1. trigonal ordered SnTe₀.₅Se₁.₅ (P-3m1), start: r²SCAN: derived from G0W0@r2SCAN calculated abs(E_g(G0W0) − 0.95 eV) 0.18 eV